Calculations on SnHf₂SiO₈ (space group C2/m, No. 12) with PBEsol yield an electron effective mass of 0.39 m_0.
With r2SCAN, we obtain for SrMg₂O₃ (space group Immm, No. 71) an atomic volume of 12.2 Å3/atom.
Calculations on Sc₆Sn₂O (space group Fm3̄m, No. 225) with PBEsol (remark: without LO-TO splitting) yield a highest Γ-point phonon frequency of 411 cm^-1.
Calculations on TiPtGe (space group P6̄2m, No. 189) with r2SCAN yield an atomic volume of 15.7 Å3/atom.